Calculated properties

## restructured bare β-Si3N4(0001) surface, recoil ejection of Si from the surface, PKA: Si, 3 Si-N bonds to the surface, depth 0.66 Å below the highest atom, polar angle 25° from the outward normal, random unblocked azimuth, 1.50 nm² cell, 0 K
r2SCAN molecular dynamics results
remark: not checked against measurements
outward kinetic energy left to the SiN once it has escaped (estimated after a recoil of 19.74 eV): 0.85 eV
outward kinetic energy left to the SiN once it has escaped (estimated after a recoil of 20.83 eV): 1.20 eV